Computed values

We ran r2SCAN on the neutral Y vacancy (next to 12 Pt and 4 Y) in CaY3Pt8 in P3m1 (36-atom host supercell, chemical potentials taken from the elemental phases) and found that its defect formation energy is 2.29 eV.

When a neutral Zn-on-Sn antisite in RuZnSn4 in I4/mcm (24-atom host supercell, chemical potentials taken from the elemental phases) is calculated with r2SCAN+D3(BJ) (remark: doubtful), the defect formation energy is -0.03 eV.

We ran LDA on a neutral Bi-on-Tl antisite (site 1 of 2) in ScTl2BiSe4 in P2/m (32-atom cell, from the pure elements) (remark: doubtful: it includes the strain energy of another functional's geometry) and found that its defect formation energy is 1.52 eV.

We ran HSE06 on the neutral Sc vacancy (next to 1 P and 4 S) in Sc8P3S4 in C2/m (30-atom host supercell, chemical potentials taken from the elemental phases) (remark: doubtful: it includes the strain energy of another functional's geometry) and found that its defect formation energy is 1.86 eV.

When a neutral H interstitial defect in Nb2IrSi2 in C2/m (30-atom host supercell, chemical potentials taken from the elemental phases) is calculated with SG4 (remark: doubtful: it includes the strain energy of another functional's geometry), the defect formation energy is -0.05 eV.

We ran MACE-MPA-0 (machine-learned potential) on a neutral C interstitial defect in Zr4Ag in I4/mmm (Zr-rich environment, 25 atoms per supercell) and found that its defect formation energy is -1.47 eV.

We ran rev-vdW-DF2 on a neutral Al-on-Ge antisite in Zr3CuAl3Ge2 in P-62m (27-atom cell, from the pure elements) (remark: doubtful: it includes the strain energy of another functional's geometry) and found that its defect formation energy is 0.47 eV.

We ran PET-OMat-S (machine-learned potential) on a neutral Zn vacancy in Hf3AuCu2Zn3 in P31m (27-atom cell, from the pure elements) and found that its defect formation energy is 1.62 eV.

When a neutral native Pt interstitial in Pt5AlSn in P4/mmm (28-atom host supercell, chemical potentials taken from the elemental phases) is calculated with MACE-MPA-0 (machine-learned potential), the defect formation energy is 0.42 eV.

When a neutral Te-on-Be antisite in Be2Zn2STe3 in P-4m2 (32-atom host supercell, chemical potentials taken from the elemental phases) is calculated with r2SCAN, the defect formation energy is 3.39 eV.

When the neutral Mg vacancy (8-fold site) in Mg3Pd4Al2 in P-3m1 (36-atom host supercell, chemical potentials taken from the elemental phases) is calculated with r2SCAN+SOC (remark: doubtful: it includes the strain energy of another functional's geometry), the defect formation energy is 1.99 eV.

When the neutral O vacancy (6-fold site) in Cs2ZrO3 in Cmcm (36-atom host supercell, chemical potentials taken from the elemental phases) is calculated with PBEsol, the defect formation energy is 6.16 eV.

We ran r2SCAN-L on the neutral Ti vacancy in SrTiO3 in R-3c (40-atom host supercell, chemical potentials taken from the elemental phases) (remark: doubtful: it includes the strain energy of another functional's geometry) and found that its defect formation energy is 15.00 eV.

We ran r2SCAN on a neutral F interstitial in NiRhF6 in P312 (24-atom cell, from the pure elements) and found that its defect formation energy is 1.54 eV.

We ran PET-OMat-S (machine-learned potential) on a neutral native Cs interstitial in CsKIn2Pb2 in P4mm (24-atom host supercell, chemical potentials taken from the elemental phases) and found that its defect formation energy is 0.79 eV.

When the neutral Cu vacancy in BaCuN in P42/mmc (24-atom host supercell, chemical potentials taken from the elemental phases) is calculated with N12, the defect formation energy is 0.93 eV.